First-principles data

the gas-phase ion-pair formation e⁻ + GaMe2(NHtBu) → GaMe(NHtBu)⁺ + CH3⁻ + e⁻ | ωB97M-V//ωB97X-D3(BJ) (remark: not checked against measurements) | 0 K thermochemical threshold energy: 9.02 eV
gaseous Ir(allyl)(CO), name: (allyl)(carbonyl)iridium | ωB97X-D3(BJ) | Hirshfeld partial charge on iridium: 0.09 e | net Hirshfeld charge on the allyl ligand: -0.01 e | Hirshfeld charge on the CO ligand: -0.08 e
OSG network (SiCOH) of composition Si22C22O33H66 with as many CH3 groups as silicon atoms, reaction Si-O + NH3 → Si-NH2 + H-O of one molecule with one Si-O bond, at one 1.63 Å bond picked as typical, with the attacked Si bonded to 3 O and 1 C, and the leaving O to 2 Si at an angle of 133° to the bond, in the product | r2SCAN+rVV10 (remark: the glass is a bond-switching model) | separation between the Si under attack and the departing O: 3.22 Å | distance between the attacked Si and the N of the molecule: 1.70 Å | distance between the N of the molecule and the transferred H: 3.08 Å | distance of the transferred hydrogen atom from the leaving oxygen atom: 0.97 Å
monoclinic (P21/c) HfO2, stress-free | HSE06 (remark: not checked against measurements) | mean optical dielectric constant: 4.27
polar orthorhombic (Pca21) ZrO2 with Mg on 3.12% of the cation sites and compensating vacancies on 1.56% of the O sites, stress-free, one quasi-random Zr31MgO63 cell, uniform polarization reversal through the tetragonal structure | r²SCAN (remark: the same calculation in r2SCAN+rVV10 missed its lab check; real films switch at far lower fields) | intrinsic switching field from the maximum slope of the energy path, forward: 8.6 MV/cm | intrinsic coercive field from the maximum slope of the switching path, backward: 6.7 MV/cm
CaAuCd (Pnma, orthorhombic), r2SCAN structure, axes b < a < c | PBEsol | a-axis ρ₀λ figure of merit in the constant-mean-free-path approximation: 18.7 ×10⁻¹⁶ Ω m² | resistivity–mean free path product for transport along b, constant-λ approximation: 14.2 ×10⁻¹⁶ Ω m² | c-axis ρ₀λ figure of merit in the constant-mean-free-path approximation: 17.9 ×10⁻¹⁶ Ω m² | resistivity-mean free path product ρλ in the constant-λ approximation (from the orientationally averaged conductivity): 16.7 ×10⁻¹⁶ Ω m²
α-Ge, Ga_Ge defect, charge -1, no free-carrier scattering, 1e20 defects/cm³ | HSE06 (partly with r2SCAN force constants) + T-matrix and Boltzmann transport (remark: the same calculation in r2SCAN missed its lab check on dopants that give free carriers) | average inverse phonon lifetime due to defects at 0.5 THz: 0.0031 ns⁻¹ | average inverse phonon lifetime due to defects at 1 THz: 0.053 ns⁻¹ | average inverse phonon lifetime due to defects at 1.5 THz: 0.36 ns⁻¹ | average inverse phonon lifetime due to defects at 2 THz: 5.0 ns⁻¹ | average inverse phonon lifetime due to defects at 3 THz: 8.3 ns⁻¹ | average inverse phonon lifetime due to defects at 4 THz: 3.4 ns⁻¹
Si0.5Ge0.5(100)-(2×1), with one F on each dimer atom, etch step F2(g) → F (on a further Si) + F (on its neighbour Si and a further Ge), with the surface's Si-Ge parted (the first reaction of F2 near the Si-Ge dimer bond of (*Ge)(*GeF)(*Si)SiF), at a site where one Si atom starts bonded to F at 1.59, Si at 2.36, Ge at 2.39, Ge at 2.47 Å, 1.22 nm² cell | HSE06-D3(BJ)//r2SCAN+rVV10 (remark: not checked against measurements; one random arrangement of the alloy) | energy of adsorption before the reaction step (negative if bound): 0.01 eV | reaction energy referenced to the separated reactants: -5.35 eV